Within r2SCAN+D3(BJ), MoSeTe in Pnnm is found to have an electron effective mass of 0.52 m₀. A neutral interstitial hydrogen atom (Hᵢ) in Pd₄GeSe₈ in R3̄m (26-atom supercell) was studied in r2SCAN, where its density of states within about 0.4 eV of the Fermi energy equals 0.410 states/eV per atom.